{"formula": "CoF3", "sg": "I4/mcm", "xc": "r²SCAN+U", "electron effective mass [electron masses]": 30.00}
{"formula": "Sn2HfBa3O9", "sg": "P-3m1", "xc": "r2SCAN", "electron effective mass [electron masses]": 0.33}
{"formula": "InAsS3", "sg": "Pnma", "xc": "r²SCAN+rVV10", "electron effective mass [electron masses]": 0.45}
{"formula": "In2BaSe2S2", "sg": "Cccm", "xc": "r²SCAN+rVV10", "electron effective mass [electron masses]": 0.30}
{"formula": "InMnLiCl6", "sg": "P4_2nm", "xc": "r²SCAN+U", "electron effective mass [electron masses]": 0.81}
{"formula": "Ga9RbCs2", "sg": "I-4m2", "xc": "r2SCAN", "electron effective mass [electron masses]": 0.19}
{"formula": "USr2K3O6", "sg": "C2/m", "xc": "r²SCAN+U", "electron effective mass [electron masses]": 4.50}
{"formula": "FePaGe2O8", "sg": "I-4m2", "xc": "r²SCAN+U", "electron effective mass [electron masses]": 25.00}
{"formula": "C2H8FN4O4P", "sg": "Cc", "xc": "r²SCAN+rVV10", "electron effective mass [electron masses]": 5.10}
{"formula": "InPS4", "sg": "I-4", "xc": "r2SCAN", "electron effective mass [electron masses]": 0.59}
{"formula": "Mg3CoO4", "sg": "Cmmm", "xc": "r²SCAN+U", "electron effective mass [electron masses]": 17.00}
{"formula": "CrTl2LiF6", "sg": "Fm-3m", "xc": "r²SCAN+U", "electron effective mass [electron masses]": 1.50}
{"formula": "MgTeO3", "sg": "Pnma", "xc": "r2SCAN", "electron effective mass [electron masses]": 0.93}
{"formula": "PuNp2Rb3S6", "sg": "C2/m", "xc": "r²SCAN+rVV10", "electron effective mass [electron masses]": 4.20}
{"formula": "PdAs2F12", "sg": "P-1", "xc": "r²SCAN+rVV10", "electron effective mass [electron masses]": 25.00}
{"formula": "C24H20Br2N2O4", "sg": "P-1", "xc": "r²SCAN+rVV10", "electron effective mass [electron masses]": 3.60}